Computed values

- Pb7S2Se2Te3 (space group C2/m): HSE06 unit-cell parameter a 7.663 Å, cell length b 4.423 Å, unit-cell parameter c 25.44 Å
- Nb3LiO8 (space group P2_1/m), Zn substitutional on Li, substitution level 1/4: PET-MAD-S 1.6 (machine-learned potential) substitutional energy 1.8 eV